1. bare Mo(110), inhibitor layer of (dimethylamino)trimethylsilane (bound by SiMe3(NMe2) → SiC5H14N* + ½ H2), 1.54 nm² cell, 0.7 molecules per nm²: r²SCAN+rVV10 average Si-Mo bond length to the surface 3.17 angstrom, average C-Mo bond length to the surface 2.38 angstrom, average N-Mo bond length to the surface 2.38 angstrom, mean q_B of the largest adsorbed fragment of each molecule -0.61 e, μ_cell(inhibited) − μ_cell(uninhibited), positive for the positive end outward 0.82 e Å